* 4H-SiC(0001) surface with every top Si atom bearing one H, once 3.1 HCl/nm² have been adsorbed, 0.98 nm² cell: r2SCAN+rVV10 (remark: a rebuilt layer, which a real surface needn't reach; from a provisional projection; on the hexagonally stacked one of this polytype's two terraces) ICOHP(H-C), mean for added H bonded to 1 C -8.13 eV, mean ICOBI per H–C bond, added H with 1 C neighbors 0.93